Task: estimate the GGA-PBEsol result for PdPtGe2 in Pmn21.
Answer: E_form -0.53 eV atom⁻¹

Q: What does PW91 give for ZrGe2SiO8 in Pmmm?
A: The E_form is -2.23 eV atom⁻¹.

Q: What does r²SCAN give for a Ge atom occupying an Al lattice site (4-fold site) in InGaAl2Se6 in Cm (16.7% Ge-doped)?
A: The cell length a is 16.81 angstrom, the length of lattice vector b is 3.825 angstrom, the length of lattice vector c is 10.72 angstrom, the mean dopant–neighbour distance over the 4 closest atoms is 2.512 angstrom and the relative variation of the volume per atom is 0.597 %.

Task: estimate the mBJ result for CdSnSi2O7 in C2.
Answer: calculated band-gap energy 4.81 eV